Computed values

Experiment gives BaF2 (Fm-3m) a static permittivity of 7.33 (fluorite, single crystal, at 1 MHz). Calculations on cubic barium fluoride (Fm-3m) with DFT-r2SCAN yield a static k value of 7.7. In the lab, Y3Ga5O12 (Ia-3d) shows a static permittivity of 11.56 (ceramic, sintered at 1500 C). With DFT-PBEsol, we obtain for Y3Ga5O12 (Ia-3d) a static k value of 13.3.